Simulation summary

According to r²SCAN+rVV10, GaHg2LiS4 (I-4, #82) has a mass per unit volume of 5.64 g/cm^3, an energy above the convex hull of competing phases of 21 meV per atom and a cohesive energy of 3.00 eV/atom. According to r2SCAN, alpha-B2O3 has a mass per unit volume of 2.53 g/cm^3, an energy above the convex hull of competing phases of -1553 meV per atom and a cohesive energy of 6.72 eV/atom. Experiment gives it a density of 2.56 g/cm³ (B2O3-I (hexagonal)) and a cohesive energy of 6.4718 eV per atom (hexagonal, 0 K). At the r2SCAN level, CCrMoTa (P4/nmm, #129) shows a mass per unit volume of 10.86 g/cm^3, an energy above the convex hull of competing phases of 14 meV per atom, a cohesive energy of 6.51 eV/atom and a density of states at the Fermi level of 0.23 per eV per atom. At the r²SCAN+U level, BaCo2GeO6 (Pbcm) shows a mass per unit volume of 5.42 g/cm^3 and an energy above the convex hull of competing phases of 13 meV per atom.